Compound & Symmetry & System & Functional & Remark & Result \\
\hline
InCuSSe & R3m & lead atom occupying an indium lattice site (PbIn), on 1 of 7 sublattice sites & PBE & - & computed ε(lowest unoccupied) − ε(highest occupied) 0.000 eV \\
GeTi$_{2}$VO$_{8}$ & Cmm2 & neutral oxygen-site vacancy (v$_{\mathrm{O}}$) (site 3 of 4), 24 atoms/cell & HSE03 & - & computed ε(lowest unoccupied) − ε(highest occupied) 1.265 eV; net spin magnetisation per cell 4 μB; maximum atom-resolved spin moment 1.740 μB \\
BSbO$_{4}$ & I4$_{1}$/amd & molybdenum atom occupying an antimony lattice site (MoSb), dopant: Mo, 12.5% & B3LYP & - & computed ε(lowest unoccupied) − ε(highest occupied) 2.153 eV; net spin magnetisation per cell 0.998 μB; maximum atom-resolved spin moment 0.841 μB \\
ZnHg$_{2}$Te$_{3}$ & P1 & bismuth atom occupying a tellurium lattice site (BiTe) (site 5 of 6), on 1 of 12 sublattice sites & PBEsol & - & computed ε(lowest unoccupied) − ε(highest occupied) 0.000 eV \\
Nb$_{2}$TaN$_{3}$ & Cm & hafnium atom occupying a niobium lattice site (HfNb) (site 1 of 4), on 1 of 12 sublattice sites & PBE & - & computed ε(lowest unoccupied) − ε(highest occupied) 0.000 eV \\
Hf$_{2}$S$_{3}$Se & P3m1 & phosphorus atom occupying a sulfur lattice site (PS) (site 3 of 3), on 1 of 12 sublattice sites & vdW-DF-cx & - & computed ε(lowest unoccupied) − ε(highest occupied) 0.000 eV \\
C$_{3}$Si & P$\bar{4}$m2 & neutral carbon-site vacancy (VC) (next to 2 C and 2 Si), +1% biaxial strain in the (001) plane, 32-atom supercell & PBE+D3 & doubtful: the moment doesn't fit the electron count, so bands are partly filled on this k-mesh & computed ε(lowest unoccupied) − ε(highest occupied) 0.000 eV \\
Sn$_{2}$SiGe$_{3}$ & P3m1 & aluminum atom occupying a tin lattice site (AlSn) (next to 4 Sn), on 1 of 12 sublattice sites & revPBE & - & computed ε(lowest unoccupied) − ε(highest occupied) 0.000 eV \\
ZnMg$_{3}$S$_{4}$ & Pm$\bar{3}$m & indium atom occupying a magnesium lattice site (InMg), dopant: In, 8.33% & PBE+D3(BJ) & - & computed ε(lowest unoccupied) − ε(highest occupied) 0.000 eV \\
Hf$_{2}$ThO$_{6}$ & P$\bar{3}$1m & nitrogen atom occupying an oxygen lattice site (NO), dopant: N, 2.78% & HSE06 & - & computed ε(lowest unoccupied) − ε(highest occupied) 2.850 eV; net spin magnetisation per cell 1 μB; maximum atom-resolved spin moment 0.662 μB \\
SnSi$_{7}$C$_{8}$ & Cm & neutral carbon-site vacancy (VC) (site 8 of 8), 32 atoms/cell & HSE06@PBE & doubtful & computed ε(lowest unoccupied) − ε(highest occupied) 0.244 eV \\
Sn$_{2}$GeSiO$_{8}$ & Cmmm & bismuth atom occupying a tin lattice site (BiSn), on 1 of 4 sublattice sites & PBE & - & computed ε(lowest unoccupied) − ε(highest occupied) 0.000 eV \\
Al$_{2}$Rb$_{2}$As$_{2}$O$_{7}$ & Imm2 & nitrogen atom occupying an oxygen lattice site (NO) (3-fold site), dopant: N, 7.14% & HSE06@PBE & - & computed ε(lowest unoccupied) − ε(highest occupied) 2.592 eV; net spin magnetisation per cell 1 μB \\
SbTe & P$\bar{3}$m1 & - & LDA & doubtful & computed ε(lowest unoccupied) − ε(highest occupied) 0.102 eV \\
Al$_{2}$GaAs$_{3}$ & P3m1 & neutral arsenic-on-aluminum antisite defect (AsAl) (site 2 of 2), 24 atoms/cell & HSEsol & - & computed ε(lowest unoccupied) − ε(highest occupied) 0.207 eV \\
NiSi$_{3}$P$_{4}$ & I$\bar{4}$2m & neutral fluorine at an interstitial site (F$_{\mathrm{i}}$), 32 atoms/cell & r2SCAN & - & computed ε(lowest unoccupied) − ε(highest occupied) 0.000 eV \\
Cd2Mn3Te5 & Cm & In substituting for Mn (site 3 of 3), 1 in 9 & PBEsol & not the ground state & computed ε(lowest unoccupied) − ε(highest occupied) 0.000 eV \\
Ga$_{3}$P$_{2}$Sb & P3m1 & - & r2SCAN & doubtful & computed ε(lowest unoccupied) − ε(highest occupied) 0.066 eV \\
Y$_{3}$SiF$_{5}$ & P$\bar{6}$2m & - & LDA & - & computed ε(lowest unoccupied) − ε(highest occupied) 0.082 eV \\
AlGaInSb$_{3}$ & P3m1 & neutral indium-site vacancy (VIn), 24 atoms/cell & rev-vdW-DF2 & - & computed ε(lowest unoccupied) − ε(highest occupied) 0.000 eV \\
ZnMgO$_{2}$ & P3m1 & lanthanum atom occupying a magnesium lattice site (LaMg) (site 2 of 2), dopant: La, 12.5% & PBEsol & - & computed ε(lowest unoccupied) − ε(highest occupied) 0.000 eV \\
SiO$_{2}$ & P1 & phosphorus atom occupying an oxygen lattice site (PO) (site 6 of 8), on 1 of 16 sublattice sites & HSE06@PBE & - & computed ε(lowest unoccupied) − ε(highest occupied) 2.766 eV; net spin magnetisation per cell 1 μB; maximum atom-resolved spin moment 0.315 μB \\
MoWS$_{3}$Se & P3m1 & iron atom occupying a molybdenum lattice site (FeMo), on 1 of 4 sublattice sites & r²SCAN+rVV10 & - & computed ε(lowest unoccupied) − ε(highest occupied) 0.000 eV \\
SnGe & P6$_{3}$mc & antimony atom occupying a germanium lattice site (SbGe), dopant: Sb, 25% & LDA & - & computed ε(lowest unoccupied) − ε(highest occupied) 0.000 eV \\